PBE gives the (010) surface of SnGeO4 (Cmmm) (13.1 Å film) an ionisation energy of 7.6 eV.